First-principles data

- HfO₄Si in I4₁/amd, no. 141, phosphorus atom occupying a silicon lattice site neighboring a titanium atom occupying a hafnium lattice site, charge -1, spin 1, about Cs symmetry, nucleus: O with 1 Si at 1.60 Å, 1 Hf at 2.16 Å and 1 Ti at 2.19 Å, 2.19 Å from the atom with the most spin, mean of 2 alike: r2SCAN on HSE06 geometries (remark: in a test radical the isotropic part was over 25% off the all-electron value) a_iso(¹⁷O) 1.23 MHz, electron–nuclear dipolar coupling constant T for ¹⁷O (A∥ = A_iso + 2T) 0.42 MHz
- corundum (Al₂O₃), silver interstitial, charge +2, spin 1/2, about Ci symmetry, nucleus: O with 4 Al at 1.85 to 1.98 Å, 4.63 Å from the atom with the most spin, mean of 2 alike: PBEsol on HSE06 geometries a_iso(¹⁷O) -2.24 MHz, electron–nuclear dipolar coupling constant T for ¹⁷O (A∥ = A_iso + 2T) -1.54 MHz, electric quadrupole interaction constant eQV_zz/h of O-17 2.22 MHz, ∫(ρ↑ − ρ↓) dV over the atom's Voronoi cell 0.009 electrons
- HfO₄Zr in Pc, no. 7, aluminum atom occupying a zirconium lattice site neighboring a nitrogen atom occupying an oxygen lattice site, polar orthorhombic phase, Hf and Zr in alternate (001) planes, charge -1, spin 1/2, on the O site with 1 Hf and 2 Zr at a mean 2.11 Å, about C1 symmetry, nucleus: O with 2 Hf at 2.05 to 2.12 Å and 1 Zr at 2.16 Å, 2.88 Å from the atom with the most spin: DD-PBE0 on HSE06 geometries a_iso(¹⁷O) -7.43 MHz, electron–nuclear dipolar coupling constant T for ¹⁷O (A∥ = A_iso + 2T) -3.37 MHz, electric quadrupole interaction constant eQV_zz/h of O-17 1.82 MHz, ∫(ρ↑ − ρ↓) dV over the atom's Voronoi cell 0.019 electrons
- α-quartz O₂Si, iridium atom occupying a silicon lattice site, charge -1, spin 1, about C2 symmetry, nucleus: O with 2 Si at 1.59 to 1.61 Å, 4.35 Å from the atom with the most spin, mean of 2 alike: DD-PBE0 on HSE06 geometries a_iso(¹⁷O) -0.40 MHz, electron–nuclear dipolar coupling constant T for ¹⁷O (A∥ = A_iso + 2T) -0.15 MHz, electric quadrupole interaction constant eQV_zz/h of O-17 -5.37 MHz, ∫(ρ↑ − ρ↓) dV over the atom's Voronoi cell 0.001 electrons
- baddeleyite (O₂Zr), scandium atom occupying a zirconium lattice site neighboring an yttrium atom occupying a zirconium lattice site, charge -1, spin 1/2, about C1 symmetry, nucleus: O with 1 Sc at 2.15 Å, 1 Zr at 2.18 Å and 1 Y at 2.36 Å, with the most spin: DD-PBE0 on HSE06 geometries (remark: this charge is never the stable one) a_iso(¹⁷O) -38.4 MHz, electron–nuclear dipolar coupling constant T for ¹⁷O (A∥ = A_iso + 2T) -122 MHz, electric quadrupole interaction constant eQV_zz/h of O-17 -15.0 MHz, ∫(ρ↑ − ρ↓) dV over the atom's Voronoi cell 0.834 electrons
- monoclinic HfO₂ in P2₁/c, no. 14, tungsten atom occupying a hafnium lattice site neighboring an oxygen self-interstitial, charge -1, spin 1/2, about C1 symmetry, nucleus: O with 1 W at 2.05 Å, 2 Hf at 2.06 to 2.09 Å and 1 O at 2.33 Å, 2.05 Å from the atom with the most spin: r2SCAN on HSE06 geometries (remark: in a test radical the isotropic part was over 25% off the all-electron value) a_iso(¹⁷O) -2.64 MHz, electron–nuclear dipolar coupling constant T for ¹⁷O (A∥ = A_iso + 2T) -3.40 MHz
- rutile GeO₂, silicon atom occupying a germanium lattice site neighboring a missing germanium atom, charge -2, spin 1, about C1 symmetry, nucleus: O with 2 Ge at 1.77 to 1.78 Å, 2.91 Å from the atom with the most spin: DD-PBE0 on HSE06 geometries a_iso(¹⁷O) -3.60 MHz, electron–nuclear dipolar coupling constant T for ¹⁷O (A∥ = A_iso + 2T) -1.63 MHz, ∫(ρ↑ − ρ↓) dV over the atom's Voronoi cell 0.018 electrons
- anatase O₂Ti, cobalt atom occupying a titanium lattice site, charge +1, spin 1, about Cs symmetry, nucleus: O with 1 Co at 1.77 Å and 2 Ti at 2.01 Å, 1.77 Å from the atom with the most spin: r2SCAN on HSE06 geometries (remark: a lower, rearranged state exists; in a test radical the isotropic part was over 25% off the all-electron value) a_iso(¹⁷O) -10.8 MHz, electron–nuclear dipolar coupling constant T for ¹⁷O (A∥ = A_iso + 2T) -15.8 MHz
- tetragonal O₃SrTi in I4/mcm, no. 140, sodium atom occupying a strontium lattice site neighboring a sodium atom occupying a strontium lattice site, charge -1, spin 1/2, about C1 symmetry, nucleus: O with 2 Ti at 2.07 Å and 2 Sr at 2.75 to 2.79 Å, with the most spin: HSE06 (remark: this charge is never the stable one; some of the distortion may be the host's own) a_iso(¹⁷O) -41.9 MHz, electron–nuclear dipolar coupling constant T for ¹⁷O (A∥ = A_iso + 2T) -112 MHz, electric quadrupole interaction constant eQV_zz/h of O-17 -13.3 MHz, EFG asymmetry (V_xx − V_yy)/V_zz 0.25, ∫(ρ↑ − ρ↓) dV over the atom's Voronoi cell 0.754 electrons, atomic s spin population ρ_s (PAW sphere) 0.011 electrons
- bixbyite In₂O₃ in Ia3̄, no. 206, nitrogen atom occupying an oxygen lattice site neighboring a nitrogen atom occupying an oxygen lattice site, charge +2, spin 1, about C2 symmetry, nucleus: O with 4 In at 2.13 to 2.25 Å, 3.5 Å from the atom with the most spin, mean of 2 alike: PBEsol on HSE06 geometries a_iso(¹⁷O) -2.94 MHz, electron–nuclear dipolar coupling constant T for ¹⁷O (A∥ = A_iso + 2T) -1.19 MHz, electric quadrupole interaction constant eQV_zz/h of O-17 1.69 MHz, ∫(ρ↑ − ρ↓) dV over the atom's Voronoi cell 0.015 electrons
- rutile O₂Sn, nitrogen atom occupying an oxygen lattice site neighboring a zinc atom occupying a tin lattice site, charge -2, spin 1/2, about C2v symmetry, nucleus: O with 3 Sn at 2.03 to 2.08 Å, 3.23 Å from the atom with the most spin, mean of 2 alike: HSE06 a_iso(¹⁷O) 2.72 MHz, electron–nuclear dipolar coupling constant T for ¹⁷O (A∥ = A_iso + 2T) 0.29 MHz, electric quadrupole interaction constant eQV_zz/h of O-17 6.34 MHz, EFG asymmetry (V_xx − V_yy)/V_zz 0.12, ∫(ρ↑ − ρ↓) dV over the atom's Voronoi cell -0.003 electrons, p contribution to the site's PAW-sphere spin magnetisation -0.002 electrons
- C-type O₃Y₂, oxygen self-interstitial neighboring an oxygen self-interstitial, charge -1, spin 1/2, about C1 symmetry, nucleus: O with 1 O at 1.46 Å and 3 Y at 2.29 to 2.40 Å, part of the defect, 4.46 Å from the atom with the most spin: HSE06 (remark: this charge is never the stable one) a_iso(¹⁷O) -1.25 MHz, electron–nuclear dipolar coupling constant T for ¹⁷O (A∥ = A_iso + 2T) -0.53 MHz, electric quadrupole interaction constant eQV_zz/h of O-17 -18.6 MHz, EFG asymmetry (V_xx − V_yy)/V_zz 0.08, ∫(ρ↑ − ρ↓) dV over the atom's Voronoi cell 0.003 electrons, p contribution to the site's PAW-sphere spin magnetisation 0.002 electrons